We ran CCSD(T) with measured sublimation enthalpies on the reaction Ru(EtCp)(dmpd)(g) + 22/3 H2(g) → Ru(s) + 16/3 C2H4(g) + 10/3 CH4(g) (dmpd: 2,4-dimethylpentadienyl) and found that its reaction enthalpy at 298 K is -1.06 eV.

When the reaction MoH2(EtCp)2(g) + 14 H2O(g) → Mo(s) + 14 CO(g) + 24 H2(g) is calculated with ωB97M-V with measured sublimation enthalpies (remark: this method missed its lab check), the reaction enthalpy at 298 K is 17.80 eV.